DFT results

compound & space group & theory & remark & mean electron effective mass [m_e] \\
\hline
Zn$_2$Sc$_2$AlGaO$_8$ & Pm, No. 6 & DFT-PBEsol & - & 0.37 \\
CaAl$_2$HfO$_6$ & Imm2, No. 44 & DFT (LDA) & - & 1.05 \\
SnPbHf$_2$O$_6$ & Amm2, No. 38 & DFT (LDA) & - & 0.33 \\
MgHgAs$_2$O$_7$ & C2, No. 5 & PBE+D3 & doubtful: the cell isn't fully relaxed & 0.31 \\